Calculated properties

When ordered Ag2SnSTe0.5Se1.5 (#1) is calculated with PET-OMat-S (machine-learned potential), the bulk modulus B0 is 42 GPa.

We ran r2SCAN on ordered Si0.5Sn0.5 (#187) (at 1 GPa) and found that its a-axis lattice constant is 4.211 angstrom, its cell length c is 6.959 angstrom, its density is 4.563 g/cm^3, its ⟨dNN⟩ is 2.474 angstrom, its shortest Sn nearest-neighbour distance is 2.589 angstrom and its largest Sn–ligand distance in the first coordination shell is 2.822 angstrom.

When B2 TiRu (Pm-3m) (-4.5% uniaxial strain along [111]) is calculated with SevenNet-l3i5 (machine-learned potential), the lowest zone-centre optic mode frequency (negative when imaginary) is 131.1 cm^-1.

We ran LAK on ScPdCdZn (#216) and found that its volume per atom is 18.5 A^3/atom.

When MgCd2Hg3Te6 (#156) is calculated with HISS, the theoretical band gap Eg is 0.92 eV.

When WVTe4 (P-6m2) is calculated with TASK, the magnetization M is 0.17 μB/atom.

We ran r2SCAN on ScHf4Ti (#38) (-2.4% biaxial strain in the (100) plane) and found that its largest Hf–ligand distance in the first coordination shell is 3.150 angstrom and its strain along the (100) plane normal is 1.683 %.

When HfNb2C2 (#71) is calculated with SOGGA, the theoretical band gap Eg is 0.00 eV.

When ordered Mg0.5Zn0.5Se (#166) is calculated with PBEsol (remark: doubtful), the static relative permittivity is 36.0.

We ran PBEsol on MgAg2SnS4 (I-4) and found that its volume per atom is 23.2 A^3/atom.

When Ti3NiPd2Ge3 (Amm2) (+4.5% uniaxial strain along [100], other dimensions held) is calculated with HSE06, the average DOS within approximately ±0.2 eV of the Fermi level is 0.314 states/eV per atom, the E_strained − E_unstrained is 20.71 meV atom⁻¹ and the uniaxial stress (tension positive) is 9.687 GPa.

We ran PET-OMat-S (machine-learned potential) on CaAgBi (P63mc) and found that its volume per atom is 27.5 A^3/atom.